crystal, case, theory, shortest N(adsorbate)-Mo(surface) bond length [Å]
"N2H4/Mo(110), clean surface", "coverage 0.89 per nm², intact", vdW-DF2, 2.38